Computed values

DFT (PBEsol) run on GaYN₂ (I4̄2d, #122) finished: V/N = 13 A^3/atom
hybrid DFT (HSE06) run on YLuV2O8 (I-4m2) finished: V/N = 13 A^3/atom
hybrid DFT (HSE06) run on W₅Ta (Cmmm, #65), -2.4% uniaxial strain along [001] finished: V/N = 16 A^3/atom
DFT (r2SCAN) run on Cd₃Zn₂MgSe₃Te₃ (Cm, #8) finished: V/N = 29 A^3/atom